DFT results

Q: What does SevenNet-0 (machine-learned potential) give for BeNiO2 (P3m1) (remark: without LO-TO splitting)?
A: The ω_max(Γ) is 737 cm⁻¹.

Q: What does GGA-PBE give for Mg2SnSiAs4 (I-4) (-3% biaxial strain in the (110) plane) (remark: doubtful: it includes the strain energy of another functional's geometry)?
A: The E_strained − E_unstrained is 28.16 meV/atom.